DFT results

With optB88-vdW//rev-vdW-DF2, we obtain for hydrogen loss from adsorbed CH₃CH(CH₃)OH (CH₃CH(CH₃)OH* → CH₃C(CH₃)OH* + H*) on the Ru(0001) slab carrying 1.9 preadsorbed C5H4Me groups per nm² (1.59 nm² of surface per periodic cell) (remark: the same calculation in rev-vdW-DF2 missed its lab check on clean surfaces' barriers; the clean surface's cell may differ in width) an energy of the transition state less that on the clean surface, both relative to the gas of 0.17 eV.